According to GGA-PBE, Fe substituting for Ga in GaAs in P3m1 (1 in 18) has a lattice constant a of 4.061 Å, a lattice constant c of 6.683 Å, a mean distance from the doped site to its 4 nearest neighbours of 2.421 Å and a change in volume per atom of -0.446 %.
At the GGA-PBE level, the (010) surface of RhSi in P21/c (6.9 Å film) shows a surface energy of 1.68 J/m2.
According to GGA-PBEsol, GeC₂O₆ in C222 has a calculated band gap of 4.28 eV.
According to PET-OMat-S (machine-learned potential), CrGe₂S₃ in Immm has a formation energy of -0.25 eV/atom.
According to HSE06@PBE, the (100) surface of barium cadmium arsenide Ba₂CdAs₂ in Cmc2₁ (9.1 Å film) has a calculated smallest direct gap of 1.073 eV.
According to r²SCAN, the (100) surface of ThGe2 in Cmmm (8.0 Å film) has a density of states within about 0.2 eV of the Fermi level of 0.864 states/eV per atom.
At the HSE level, Sb replacing Te (Sb(Te)) in Cd₃SSeTe in P3m1 (under -1.5% of biaxial strain in the (0001) plane (on the ordered crystal's own axes), 1 in 4) (remark: doubtful) shows a net spin moment of the cell of 0.001 μB and a largest spin moment on one atom of 0.000 μB.
At the GGA-PBE level, ordered In₀.₅Ga₀.₅Se in C2/m shows a hole mass (harmonic mean over directions) of 0.264 m_e.
According to GGA-PBEsol, the (100) surface of Co4Pt2Ni in C2/m (8.5 Å film) has a density of states within about 0.2 eV of the Fermi level of 1.269 states/eV per atom, a spin polarisation near the Fermi level of -67.48 % and a largest spin moment on one atom of 1.913 μB.
At the MACE-MPA-0 (machine-learned potential) level, ordered In₀.₆Ga₀.₂Al₀.₂As in R3m shows a volume of 27.2 Å³/atom.
At the r²SCAN level, the (001) surface of Cd₂P₃I in C2/c (3.7 Å film) shows a mean distance to the nearest neighbour of 2.432 Å, a distance between the film's outermost nuclei of 2.273 Å and a shortest distance between two atoms of 2.181 Å.
At the GGA-PBE level, the (001) surface of zirconium vanadium oxide Zr₃VO₈ in Immm (10.2 Å film) shows a mean distance to the nearest neighbour of 1.980 Å, a distance between the film's outermost nuclei of 9.400 Å and a shortest distance between two atoms of 1.704 Å.
When CdSnAs2 (I-42d) is measured, the electron affinity is 4.9 eV. According to GGA-PBEsol, the (110) surface of chalcopyrite CdSnAs₂ (6.5 Å film) has an electron affinity of 4.73 eV.
At the r²SCAN level, Al substituting for Cd in CdHgSeTe in P3m1 (1 in 9) shows a lattice constant a of 4.513 Å, a lattice constant c of 7.315 Å, a mean distance from the doped site to its 4 nearest neighbours of 2.588 Å and a change in volume per atom of -0.338 %.
At the RPBE level, the (110) surface of zirconium titanium nitride ZrTi₂N₃ in I4/mmm (8.8 Å film) (remark: doubtful: it includes the strain energy of another functional's geometry) shows a surface energy of 1.00 J/m2.
At the DFT-LDA level, the (010) surface of CdZn₂SSe₂ in Cm (4.1 Å film) shows a calculated band gap of 2.17 eV.